Calculated properties

PBEsol+DMFT gives tetragonal Ba₂MnSeO₆ (space group No. 123) (at the lattice parameters of Ba₂MnTeO₆) a largest long-lived d-shell local moment in the paramagnetic state of 3.978 μ_B and a largest instantaneous d-shell magnetic moment of 4.098 μ_B.
PBEsol+DMFT predicts that monoclinic MnRuPt₂Ni₂ (space group No. 10) has a largest long-lived d-shell local moment in the paramagnetic state of 3.250 μ_B and a largest instantaneous d-shell magnetic moment of 3.490 μ_B.
PBEsol+DMFT gives tetragonal Fe₄IrCuGe₂ (space group No. 115) a largest long-lived d-shell local moment in the paramagnetic state of 1.914 μ_B, a largest instantaneous d-shell magnetic moment of 2.376 μ_B and a mass enhancement factor of 3.675.
PBEsol+DMFT gives rhombohedral VHfTaS₆ (space group No. 146) (at the lattice parameters of VHfTaSe₆) a largest long-lived d-shell local moment in the paramagnetic state of 1.935 μ_B and a largest instantaneous d-shell magnetic moment of 2.337 μ_B.